Calculations on a sheet of GeBi2SeTe3 with PET-MAD-S 1.6 (machine-learned potential) (remark: doubtful: it includes the strain energy of another functional's geometry) yield a formation energy of -0.2 eV/atom. Experimentally, AlSb (F-43m) has a formation enthalpy of -50.2 kJ/mol. With DFT (PBEsol), we obtain for AlSb (F-43m) a formation energy of -0.1 eV/atom. With DFT (r2SCAN), we obtain for Pb5SnSe6 (C2/m) a formation energy of -0.6 eV/atom. Calculations on trigonal ordered CsTaSe1.5S1.5 (P3m1, no. 156) (1 + 1 superlattice) with DFT (PBEsol) yield a formation energy of -1.1 eV/atom. Calculations on rhombohedral HgO3Pb (R-3c, no. 167) with MACE-MPA-0 (machine-learned potential) yield a formation energy of -0.7 eV/atom. Calculations on SrSeS (Cmme) (2 + 2 superlattice) with DFT (r2SCAN) yield a formation energy of -1.5 eV/atom. With DFT (PBE), we obtain for Pt2Pd3 (Immm) a formation energy of 0.0 eV/atom. With PET-OMat-S (machine-learned potential), we obtain for hexagonal FeNiSeTe (P-6m2, no. 187) (4 + 4 superlattice) a formation energy of -0.1 eV/atom. Calculations on monoclinic CoFeMnNi2 (Pm, no. 6) (1 + 1 superlattice) with DFT-LDA (remark: doubtful: it includes the strain energy of another functional's geometry) yield a formation energy of 0.2 eV/atom. Calculations on hexagonal C2TaV (P-6m2, no. 187) with SevenNet-l3i5 (machine-learned potential) yield a formation energy of -0.2 eV/atom. Calculations on a free-standing 2D crystal of InS with DFT (r2SCAN) (remark: doubtful: it includes the strain energy of another functional's geometry) yield a formation energy of -0.7 eV/atom. With DFT-LDA, we obtain for a free-standing 2D crystal of SSeW a formation energy of -0.8 eV/atom.